{"formula": "C40H24S2", "sg": "P-1, No. 2", "xc": "r²SCAN+rVV10", "bulk modulus [GPa]": 12}
{"formula": "C7H14Ag2N4S2", "sg": "P-1, No. 2", "xc": "r²SCAN+rVV10", "bulk modulus [GPa]": 16}
{"formula": "Mo2Co3Rh3", "sg": "Pm", "xc": "DFT (r2SCAN)", "bulk modulus [GPa]": 249}
{"formula": "HfYB4", "sg": "P6/mmm, No. 191", "xc": "DFT (r2SCAN)", "bulk modulus [GPa]": 207}
{"formula": "ZnCoLa", "sg": "C2/m, No. 12", "xc": "DFT (r2SCAN)", "bulk modulus [GPa]": 55}
{"formula": "AgNi2La2", "sg": "Cmmm, No. 65", "xc": "DFT (r2SCAN)", "bulk modulus [GPa]": 64}
{"formula": "CuIn3As2Te2", "sg": "P-4m2", "xc": "r²SCAN+rVV10", "bulk modulus [GPa]": 56}
{"formula": "InY7", "sg": "Fm-3m, No. 225", "xc": "DFT (r2SCAN)", "bulk modulus [GPa]": 43}
{"formula": "Mo3CrGa2C2", "sg": "P3m1", "xc": "DFT (r2SCAN)", "bulk modulus [GPa]": 189}
{"formula": "C34H28Cl4Cu2N2O8", "sg": "P-1, No. 2", "xc": "r²SCAN+rVV10", "bulk modulus [GPa]": 12}
{"formula": "Ta4CoZn", "sg": "P4/mcc", "xc": "DFT (r2SCAN)", "bulk modulus [GPa]": 208}
{"formula": "Ga3SrBa", "sg": "Cmcm, No. 63", "xc": "DFT (r2SCAN)", "bulk modulus [GPa]": 29}
{"formula": "Au2CdF8", "sg": "P4/mcc, No. 124", "xc": "DFT (r2SCAN)", "bulk modulus [GPa]": 26}
{"formula": "Y6Ge3S14", "sg": "P3, No. 143", "xc": "DFT (r2SCAN)", "bulk modulus [GPa]": 60}
{"formula": "C24H24N2O8", "sg": "P-1, No. 2", "xc": "r²SCAN+rVV10", "bulk modulus [GPa]": 11}
{"formula": "V3LaO9", "sg": "C2221, No. 20", "xc": "DFT (r2SCAN)", "bulk modulus [GPa]": 39}